Simulation summary

solid Zn(tBu)2, crystalline molecular solid, Pnma symmetry, primitive-cell Z = 4 | rev-vdW-DF2 | average Zn–C bond length 1.985 angstrom | closest intermolecular H···H contact 2.30 angstrom | shortest intermolecular d(C···H) 2.90 angstrom | closest intermolecular C···C contact 3.67 angstrom | shortest intermolecular d(Zn···C) 3.76 angstrom
solid Zn4(C5H9O)4(Et)4 (C5H9O has SMILES [O-]C1CCCC1), molecular crystal, P21, Z = 2 (primitive cell) | rev-vdW-DF2 | average Zn–C bond length 1.965 angstrom | average Zn–O bond length 2.093 angstrom | closest intermolecular H···H contact 2.10 angstrom | shortest intermolecular d(C···H) 2.78 angstrom | closest intermolecular C···C contact 3.60 angstrom | shortest intermolecular d(Zn···C) 4.08 angstrom